Computed values

monoclinic ordered AlP0.25As0.75 (Cm, no. 8)
functional: DFT (PBEsol)
remark: without LO-TO splitting
maximum zone-center phonon frequency (no LO-TO splitting): 404 cm^-1

tetragonal Ti3SrBa2O9 (P4/mmm, no. 123)
functional: DFT (PBE)
volume: 12.9 Å3/atom